r2SCAN ΔSCF on r2SCAN+rVV10 geometries predicts that an O atom (in C12H10Co2O6; bonded to C; one of 5 alike) of reacted dicobalt hexacarbonyl tert-butylacetylene (rearranged) on Mo(110) slab with a p(2×1) array of O adatoms in threefold-coordinated hollows (½ monolayer) (coverage 0.55 per nm²) (remark: not checked against measurements; other products may be lower) has a ΔE$_{B}$(O 1s) + Φ(adsorbate-free surface), relative to gaseous Co2(CO)6(HC≡CtBu), O bonded to C of -1.96 eV, an initial-state part of the O 1s shift (relative to O bonded to C in gaseous CCTBA, after adding the adsorbate-free surface's work function) of 0.36 eV and a final-state (screening) part of the O 1s shift (relative to O bonded to C in gaseous CCTBA, after adding the adsorbate-free surface's work function) of -2.32 eV. PBEsol ΔSCF on HSE06+D3(BJ) geometries predicts that an O atom (bonded to 1 H at 0.97 Å and 2 Hf at 2.11 to 2.16 Å; bonded to the added H; 0.8 Å into the amorphous HfO2 from the interface) at a Se vacancy with added 2 H (charge +2; 1.3 Å into the monolayer WSe2 from the interface) in a stack of amorphous HfO2 on monolayer WSe2 (remark: atoms' shifts narrowly missed their lab check; one small model of the interface) has an O 1s BE shift (reference: mean peak position inside the amorphous HfO$_{2}$, defect absent) of 1.61 eV, an O 1s binding energy shift due to initial-state effects, relative to the line averaged over the interior of the amorphous HfO$_{2}$ before the defect is introduced of 1.17 eV and a final-state relaxation component of the oxygen 1s photoemission shift from the average line inside the amorphous HfO$_{2}$ before the defect is introduced of 0.44 eV.